DFT results

compound	case	functional	remark	AIM charge of the reacting Si atom in the transition structure [e]	AIM charge of the reacting N atom in the transition structure [e]	AIM charge of the reacting O atom in the transition structure [e]	AIM charge of the reacting H atom in the transition structure [e]
hydroxylated α-Al2O3(0001), with 15.3 bridging OH per nm²	reaction O-SiH(NMe2)2* + H2O → O-SiH(NMe2)(OH)* + HNMe2 (co-reactant's ligand exchange; following O-H* + SiH(NMe2)3 → O-SiH(NMe2)2* + HNMe2; the grafted Si is bonded to one O of the surface), cell area 1.37 nm²	r2SCAN+rVV10	charges from the smooth valence density	2.98	-1.42	-1.34	0.56